First-principles data

We ran r2SCAN with HSE06 band edges on the Er vacancy in NaErO2 in C2/c, No. 15 (Wyckoff position 4e (0, 0.31, 0.25), at the chemical potential limit most favorable to the defect) (remark: further charges may be stable) and found that its formation energy for E_F in the middle of the band gap is 0.49 eV.